Calculated properties

RPBE run on Ta at the grain boundary of a Σ3 (112)[1-10] symmetric tilt bicrystal of fcc Rh, 1.41 solute atoms per nm² (remark: the same calculation in r2SCAN missed its lab check; the solute's site lies off the boundary plane) finished: energy change on moving the solute from its most stable bulk Rh site to the most stable segregation site (negative if bound) = 0.08 eV